Compound, Case, Functional, Algebraically smallest Hirshfeld charge of an individual gallium atom [e], Most positive Hirshfeld charge on a single Ga atom [e], Algebraically smallest Hirshfeld charge of an individual fluorine atom [e], Most positive Hirshfeld charge on a single F atom [e], Minimum Hirshfeld spin population on any Ga atom, Highest gallium atomic spin population (Hirshfeld)
gaseous [(GaF3)2]⁻, "doublet, rearranged, anion of: gallium trifluoride dimer", ωB97X-D3(BJ), 0.42, 0.64, -0.38, -0.24, 0.03, 0.76